DFT results

We ran PBEsol on zinc-blende Si₀.₅Ge₀.₅ and found that its bulk modulus B0 is 81 GPa.

When ordered SrSbO₂Br₀.₅Cl₀.₅ in P-1, #2 (2 + 2 superlattice) is calculated with MACE-MPA-0 (machine-learned potential), the bulk modulus B0 is 35 GPa.

We ran MACE-MPA-0 (machine-learned potential) on Pt3PdCoNiSi3Ge3 in P1 (2 + 2 superlattice) and found that its bulk modulus B0 is 146 GPa.

We ran HSE06 on AlAg in P-3m1, #164 (2 + 2 superlattice) and found that its bulk modulus B0 is 86 GPa.

We ran SevenNet-l3i5 (machine-learned potential) on ScTiAu₂ in Pmm2, #25 (1 + 1 superlattice) and found that its bulk modulus B0 is 109 GPa.

When Pt5Pb in Cmmm is calculated with PET-OMat-S (machine-learned potential), the bulk modulus B0 is 184 GPa.

When Sc₃C in R-3m, #166 is calculated with PET-OMat-S (machine-learned potential), the bulk modulus B0 is 65 GPa.

We ran PBEsol on NiPtGe₄ in P2₁2₁2, #18 (2 + 2 superlattice) and found that its bulk modulus B0 is 126 GPa.

When Ti₄NiPt in P4/mmm, #123 (1 + 1 superlattice) is calculated with PET-OMat-S (machine-learned potential), the bulk modulus B0 is 144 GPa.

We ran MACE-MPA-0 (machine-learned potential) on Cr₆CoRh in Pm-3, #200 (1 + 1 superlattice) and found that its bulk modulus B0 is 168 GPa.

When CaCuAuSn2 in P2/c (2 + 2 superlattice) is calculated with PET-MAD-S 1.6 (machine-learned potential), the bulk modulus B0 is 67 GPa.

We ran SevenNet-0 (machine-learned potential) on LaScW₂Fe₂ in Pmna, #53 (2 + 2 superlattice) (remark: doubtful: it relaxed to a cell whose proportions differ from the given one's by over 8%) and found that its bulk modulus B0 is 117 GPa.